DFT results

Calculations on C12H14FeN2O2S2 (P-1) with r2SCAN+rVV10 yield a formation energy of -0.17 eV/atom.

With r²SCAN, we obtain for Sr4Pd4Al intermetallic (P42/n) a formation energy of -0.58 eV/atom.

Calculations on Sc2ZrRu3 intermetallic (P-3m1) with r²SCAN yield a formation energy of -0.66 eV/atom.

With r²SCAN, we obtain for Mg6InSn5 intermetallic (Immm) a formation energy of -0.09 eV/atom.